First-principles data

a-B18.8Si18.8O56.2N6.2 | r2SCAN with HSE06's shift (remark: a learned potential made the glass) | calculated Tauc gap: 6.34 eV | refractive index at 633 nm: 1.515
amorphous germanium-tellurium-selenium (30 at.% Ge, 36 at.% Te and 34 at.% Se) | r2SCAN with HSE06's shift (remark: a learned potential made the glass; this method failed a lab check: Tauc gap, between like materials) | calculated Tauc gap: 0.834 eV
a-Si19.3Ge10Zr4O66.7 | r2SCAN with HSE06's shift (remark: a learned potential made the glass) | calculated Tauc gap: 6.06 eV | refractive index at 633 nm: 1.575
non-crystalline (SiO2)0.758(Al2O3)0.242 | r2SCAN with HSE06's shift (remark: a learned potential made the glass) | calculated Tauc gap: 6.43 eV | refractive index at 633 nm: 1.515
amorphous Si52La38Ca10 oxynitride with 20% N | r²SCAN (remark: a learned potential made the glass) | static dielectric constant: 15.2
amorphous Hf76Al24 oxide | r2SCAN with HSE06's shift (remark: a learned potential made the glass) | calculated Tauc gap: 5.47 eV | refractive index at 633 nm: 2.007
amorphous Nb44Te56 oxide | r2SCAN with HSE06's shift (remark: a learned potential made the glass) | calculated Tauc gap: 3.58 eV | refractive index at 633 nm: 2.208
amorphous silicon-antimony-sulfur (13 at.% Si, 56 at.% Sb and 31 at.% S) | r2SCAN with HSE06's shift (remark: a learned potential made the glass) | refractive index at 1550 nm: 4.433
amorphous Sb20Ge16Se64 | r²SCAN (remark: a learned potential made the glass) | static dielectric constant: 13.5
amorphous Ge20Te50Se25S5 | r2SCAN with HSE06's shift (remark: a learned potential made the glass; this method failed a lab check: Tauc gap, between like materials) | calculated Tauc gap: 0.953 eV
a-Si18.4Al6.4B6.4Ca6.4O62.4 | r2SCAN+rVV10 (remark: a learned potential made the glass) | mean bond length: 1.823 Å | formation energy: -3.01 eV/atom
a-Si27.9Y12.5O29.8N29.8 | r2SCAN with HSE06's shift (remark: a learned potential made the glass) | calculated Tauc gap: 4.61 eV | refractive index at 633 nm: 1.926
a-Si15.9Mg14.3Al9.5O60.3 | r2SCAN with HSE06's shift (remark: a learned potential made the glass) | calculated Tauc gap: 5.80 eV | refractive index at 633 nm: 1.586
a-Si16.7B8.3P8.3O66.7 | r2SCAN with HSE06's shift (remark: a learned potential made the glass) | calculated Tauc gap: 7.73 eV | refractive index at 633 nm: 1.473
a-Al18.9Si10.6Y4.5B3.8O62.1 | r²SCAN (remark: a learned potential made the glass) | static dielectric constant: 8.00
a-B0.491C0.091N0.418:H (45 at.% H, density 1.897 g/cm³) | r2SCAN+rVV10 (remark: a learned potential made the glass) | Young's modulus: 117 GPa | mean coordination: 3.61 | mean bond length: 1.513 Å | formation energy: -0.458 eV/atom | pressure: 10 GPa